DFT results

clean (110) surface of molybdenum, reaction [C4H9S]* + MoO2(acac)2 → acac* + [C4H9S]MoO2(acac) (MoO2(acac)2 = bis(acetylacetonato)dioxomolybdenum) at a full inhibitor layer of butanethiol (bound by BuSH → C4H9S* + ½ H2; 5.9 per nm²), less one molecule per cell,, supercell area 1.54 nm², p_gas = 10 Pa by transition-state theory on r2SCAN+rVV10 (remark: not checked against measurements; from a constrained structure, not a true saddle; the separated products may be too high; with estimated vibrations) → base-10 logarithm of the per-site net rate in s⁻¹ at 150 °C, assuming no competing reactions -22.0, base-10 logarithm of the per-site net rate in s⁻¹ at 250 °C, assuming no competing reactions -18.8, base-10 logarithm of the per-site net rate in s⁻¹ at 350 °C, assuming no competing reactions -16.6
SiO2 on (001)-oriented Si, Si dangling bond (backed by three Si, a model of the Pb1 centre) with P in place of the Si near the interface, in the silicon, 0.7 Å away from interface 2 by HISS (remark: one site in one model; not checked against measurements) → passivation reaction energy (negative if exothermic) exchanging atoms with black P and Si (Fermi level at mid-gap of Si) -1.50 eV
a-InGaZnO (In:Ga:Zn = 2:1:3) with one O atom replaced by N, Fermi level at the conduction-band minimum, relative to ½N2 and ½O2 by r²SCAN (remark: a learned potential made the glass; not checked against measurements, and a related check on crystals missed) → site-to-site variation (standard deviation) of ΔH_f for the defect with charge +1 0.47 eV, site-to-site variation (standard deviation) of ΔH_f for the defect with charge -1 0.32 eV
CoSi (P213), freestanding (100) thin film (t = 2.41 nm), 44 atomic layers, both surfaces Co/Si-terminated and cut 0.87 Å above the next Co/Si plane, T = 300 K, transport along the higher-conductivity in-plane <100> direction by RPBE on rescaled r2SCAN geometries (remark: not checked against measurements; functionals differ widely on its moments) → width-normalised ballistic conductance for a chemical potential shift of -0.2 eV 8.76 G₀/nm, width-normalised ballistic conductance for a chemical potential shift of -0.1 eV 6.27 G₀/nm, width-normalised ballistic conductance for a chemical potential shift of +0.1 eV 5.72 G₀/nm, width-normalised ballistic conductance for a chemical potential shift of +0.2 eV 6.06 G₀/nm
amorphous Ga-Zn oxide (Ga:Zn = 1:1), O atom (bonded to 2 Ga and 1 Zn; 3.21 Å from the defect) at an O vacancy (charge 0; the missing O was bonded to 3 Ga; nearest metals Ga at 1.5 Å, Ga at 1.7 Å, Ga at 2.7 Å, Zn at 3.1 Å and Zn at 3.2 Å) by HSE06 on r2SCAN geometries (remark: such values missed their lab check; a learned potential made the glass) → C_Q(¹⁷O) 5.04 MHz
a shorted capacitor of polar (Pca21) Hf0.5Zr0.5O2 (001) between Ru(0001) electrodes, 8 cation planes thick, ordered alloy, hcp Ru strained to fit the film, abrupt single-domain model, polarization counted from cubic fluorite by r2SCAN+rVV10 (remark: not checked against measurements; the electrode is strained by up to 5.9%) → normal component of the electric field within the film (negative if directed against the polarisation) 1.2 MV/cm
dissociation of SiI2N(C(CH3)(NCH3))(CH3)* into SiIN(C(CH3)(NCH3))(CH3)* and I* on Ni/Si-terminated NiSi(111) by RPBE//rev-vdW-DF2 (remark: not checked against measurements) → surface reaction energy ΔE, each adsorbate in its own cell -0.84 eV
bare Ir(111), O atom (bonded to H and C, and to Ir of the surface) of intact adsorbed MeOH, coverage 0.98 per nm² by r2SCAN on r2SCAN+rVV10 geometries → Q_Bader of O (ground state) -1.16 e, Bader charge of O with the core hole (hole charge included) -0.81 e, screening electrons gained by the adsorbate with the core hole (Bader count, which overstates charge transfer) 0.41
AlBrI3(ads) → AlBrI2(ads) + I(ads) on Al-terminated Al3Ti(110) by rev-vdW-DF2 → Al-I bond length in the transition state (breaking bond) 4.33 Å, abs(ν_imag) at the TS, rigid slab 16 1/cm, Bader charge on the adsorbate in the transition state (net) -0.76 e, ZPE(TS) − ZPE(reactant state) -0.01 eV
reaction 13 Al(C2H5)3(g) + 3 TiF4(g) → Ti3Al(s) + 12 Al(C2H5)2F(g) + 15/2 C2H4(g) + 15/2 C2H6(g) by rev-vdW-DF2 (remark: this method missed its lab check, putting depositions too far uphill) → electronic reaction energy ΔE_r -0.13 eV, reaction free energy ΔG(T = 200 °C, p_i = 1 bar for each gas) -7.59 eV, reaction free energy ΔG(T = 300 °C, p_i = 1 bar for each gas) -9.09 eV, reaction free energy ΔG(T = 400 °C, p_i = 1 bar for each gas) -10.53 eV
wurtzite-structure Al0.67Sc0.33N with 2.08% of its cation sites occupied by Y, fully relaxed, single Al31Sc16YN48 SQS by r2SCAN+rVV10 → effective coordination of N atoms 3.8, mean bond distance of N to its bonded neighbours 1.952 Å
H atom in an interstitial position near the boundary between nitrided SiO2 and 4H-SiC polar faces, 4.9 Å into the 4H-SiC from interface 1, the Si face, (0001), of 4H-SiC against nitrided SiO2, bonded to 1 C + 1 Si at charge +1, bonded to 4 Si at charge -1 by r²SCAN (remark: one site in one model; shallow levels aren't counted; its depth differs with its charge) → thermodynamically stable charge state with E_F at the 4H-SiC valence band maximum 1 e, most stable charge state when E_F lies at the CBM of 4H-SiC -1 e